DFT results

- cubic Ti3InB in No. 221: PBEsol ħω_p (directional average) 3.062 eV, bulk resistivity × MFP, directional mean 14.79 10⁻¹⁶ Ω m², Voigt-Reuss-Hill Poisson ratio ν_VRH 0.204, polycrystalline longitudinal sound velocity 6.864 km s⁻¹, transverse wave speed cT in a polycrystalline solid 4.184 km s⁻¹, θD from the mean sound velocity 549.0 K
- rhombohedral Cs2SnHgCl6 in No. 148: PET-OMAD-S (machine-learned potential) average volume per atom 31.0 Å³ per atom
- AsPTe3 in P2/m: rSCAN (remark: doubtful: it includes the strain energy of another functional's geometry) formation energy referenced to the R-3m phases of As2Te3 and P2Te3 6.484 meV per atom
- hexagonal V2Cu3Ir3 in No. 187: AM05 calculated energy band gap 0.00 eV